Computed values

F-terminated Si(100)-(2×1) (one F per dimer atom), surface Si atom (bonded to 3 Si, and to N of the adsorbate; 1.4 Å below the adsorbate-free surface's top heavy atom) beside reacted Ta(NMe2)5 (split into C8H24FN4Ta (with F from the slab, with no bond to the surface) and C2H6N (on Si)), coverage 0.85 per nm² by r2SCAN+rVV10 (remark: other products may be lower) -> shortest Si–Si bond length 2.38 angstrom, longest Si–Si bond length 2.41 angstrom, Si–N(ads) bond length 1.71 angstrom